Simulation summary

With GGA-PBEsol, we obtain for NbRuIrCo in Pmmm a N(E) within ~0.2 eV of E_F of 0.852 states/eV per atom and a Fermi-surface average of v_F of 4.094 10⁵ m/s.

With GGA-PBEsol, we obtain for TiPt2Ga in P63/mmc a N(E) within ~0.2 eV of E_F of 0.522 states/eV per atom, a modulus of rigidity (Hill average) of 58.89 GPa, a VRH-averaged elastic modulus E of 161.0 GPa, an elastic stiffness constant C11 of 314.6 GPa, an elastic stiffness constant C12 of 164.0 GPa and an elastic stiffness constant C13 of 131.4 GPa.

With GGA-PBEsol, we obtain for ZrMo3CN3 in Amm2 (on the lattice of ZrNb3CN3) a N(E) within ~0.2 eV of E_F of 0.627 states/eV per atom.

With LDA, we obtain for YNi3Si2 in Cmmm a N(E) within ~0.2 eV of E_F of 0.599 states/eV per atom.

With r²SCAN, we obtain for WPt3 in Pm-3m a N(E) within ~0.2 eV of E_F of 1.530 states/eV per atom, a Fermi-surface average of v_F of 2.935 10⁵ m/s, a ħω_p (directional average) of 5.493 eV and a (ρλ)_avg over directions of 5.580 10⁻¹⁶ Ω m².

Calculations on BaPdGa3 in I4mm with GGA-PBEsol yield a N(E) within ~0.2 eV of E_F of 0.491 states/eV per atom, a modulus of rigidity (Hill average) of 29.72 GPa, a VRH-averaged elastic modulus E of 77.69 GPa, an elastic stiffness constant C11 of 106.6 GPa, an elastic stiffness constant C12 of 30.90 GPa and an elastic stiffness constant C13 of 57.33 GPa.

Calculations on HfZn3Ga3 in R-3m with r2SCAN+SOC yield a N(E) within ~0.2 eV of E_F of 0.271 states/eV per atom.

With r²SCAN, we obtain for NbPt2 in Immm (+0.8% biaxial strain in the (001) plane) a N(E) within ~0.2 eV of E_F of 0.547 states/eV per atom, a Fermi-surface average of v_F of 6.239 10⁵ m/s, a ΔE vs. the undeformed cell of 3.086 meV atom⁻¹ and an average of the two in-plane principal stresses (tension taken as positive) of 3.760 GPa.

With r2SCAN+D3(BJ)+SOC, we obtain for Ti3Mo3Al2 in Pmm2 (on the lattice of W3Mo3Al2) a N(E) within ~0.2 eV of E_F of 1.210 states/eV per atom.

Calculations on LaYCdZn in P4mm with GGA-PBEsol yield a N(E) within ~0.2 eV of E_F of 1.069 states/eV per atom, a Fermi-surface average of v_F of 2.311 10⁵ m/s, a modulus of rigidity (Hill average) of 22.73 GPa, a VRH-averaged elastic modulus E of 60.16 GPa, an elastic stiffness constant C11 of 70.78 GPa and an elastic stiffness constant C12 of 50.21 GPa.

Calculations on TiTaNb2C2 in P3m1 with mBEEF yield a N(E) within ~0.2 eV of E_F of 0.629 states/eV per atom.

Calculations on Ta3Pd in Cmmm with revTPSS yield a N(E) within ~0.2 eV of E_F of 0.946 states/eV per atom and a Fermi-surface average of v_F of 4.089 10⁵ m/s.